Computed values

According to r²SCAN, a L11 CuNi(101̄4) slab has a surface energy per unit area of 2.16 J/m².